First-principles data

Calculations on V_{Fe}[0] in SrLaFeSnO6 (space group Pc) (supercell size: 40 atoms) with GGA-PBEsol (remark: not the ground state; doubtful: two programs disagree under PBEsol) yield a net magnetic moment of the simulation cell (spin only) of 12 μB.